DFT results

Compound & Symmetry & Method & Mean imaginary part of the interband dielectric function from 800 to 2500 nm \\
\hline
Y2Ni2Ge3 & No. 63 & r²SCAN & 25 \\
WPd6Cu5 & No. 65 & r²SCAN & 48 \\
La2Ir2Al & No. 15 & r²SCAN & 40 \\
La2SnAs & No. 63 & r2SCAN+rVV10 & 13 \\
Zn2GaSiAs4 & I-42m & r²SCAN & 6.2 \\
Sr2Zn2SnSi & No. 187 & r²SCAN & 10 \\
Y2TiRh4Ge3 & No. 115 & r²SCAN & 30 \\
V5W4Mn & No. 123 & r²SCAN & 43 \\